Within DFT-r2SCAN, Pd5Bi2Se2 [C2/m] is found to have a Re εr at 633 nm wavelength of -3.8 and an imaginary part of the dielectric constant at a wavelength of 633 nm of 20.